DFT results

Formula, Symmetry, Case, Theory, Remark, Azimuthally averaged tensile surface stress [N/m]
Rb2CuBr2Cl2, Cmce, "(110) surface, ending in Cl over Br", r2SCAN+rVV10, -, 0.1
CuMnAs(001), #62, terminated by Mn over As, r²SCAN, -, -0.1
NiSbS, P213, "(210) surface, ending in 2 S over Ni", r²SCAN, -, 0.8
B19 PdTi(001), #51, terminated by Ti over Pd, r²SCAN, -, 0.9
Y5Ru2, C2/c, "(110) surface, ending in Y over Ru", r²SCAN, -, 0.0
ZnS, P3m1, "(11-20) surface, ending in ZnS over ZnS", r²SCAN, -, 0.2
Ag3BiSe4, C2/m, "(42-1) surface, ending in Se over Ag3BiSe2", r²SCAN, -, 0.4
IrMoTa6(001), #139, terminated by half a layer of MoIr over 2 Ta, r²SCAN, -, 1.6
Nd3NaGeS7(10-10), #173, terminated by half a layer of Na over S, r²SCAN, 4f levels left out, 0.7
GaZnScY(110), #216, terminated by GaZnScY over GaZnScY, r²SCAN, -, 1.4
Cr3Si4, I4/mmm, "(110) surface, ending in Cr3Si4 over Cr3Si4", r²SCAN, -, 3.4
LaMg5Ir2, Immm, "(011) surface, ending in half a plane of La over Mg", r²SCAN, -, 0.5
GeAs2Se4(10-17), #166, terminated by Se over GeAs2Se2, r2SCAN+rVV10, -, -0.3
Ir3SmB2(0001), #191, terminated by half a layer of SmB2 over 3 Ir, r²SCAN, -, -1.3
Ga2NiCa(100), #63, terminated by Ga2NiCa over Ga2NiCa, r²SCAN, -, 0.7
Bi3Se2S2, C2/m, "(20-1) surface, ending in BiSe over S", r2SCAN+rVV10, -, 0.0